Computed values

BLYP gives a P atom occupying an As lattice site in chalcopyrite zinc tin arsenide [#122] (1 of 16 replaced) (remark: doubtful: it includes the strain energy of another functional's geometry) a substitutional energy of -0.04 eV.
PET-OMat-S (machine-learned potential) predicts that a Mg atom occupying a Pb lattice site in Pb$_3$Zr$_5$Sb [#193] (1 of 12 replaced) has a substitutional energy of 1.14 eV.